Computed values

* Rb3K3OTe2 (space group Fmm2): HSE06 E_f -1.1 eV/atom
* NiSn2 (space group Fm-3m): HSE06 (remark: without LO-TO splitting) highest Γ-point phonon frequency 167 cm^-1
* CuAgB2S4 (space group I-4), (100) in-plane biaxial strain of +1.2%: HSE06 calculated smallest direct gap 3.108 eV, energy difference ΔE with respect to the unstrained lattice 2.029 meV/atom, mean biaxial stress (tension positive) 1.774 GPa
* Ga3AlPAs3 (space group P3m1), +1% biaxial strain in the (0001) plane: r2SCAN+D4 energy difference ΔE with respect to the unstrained lattice 2.531 meV/atom, mean biaxial stress (tension positive) 1.816 GPa